V6Ti2C4As3P (Cm) / r²SCAN / mean distance from P to its 6 nearest neighbours: 2.498 Å / mean distance from As to its 6 nearest neighbours: 2.530 Å
LiNbO2 (P63/mmc), W substituting for Li, 1 in 8 / GGA-PBEsol / net spin moment of the cell: 1 μB / largest spin moment on one atom: 0.485 μB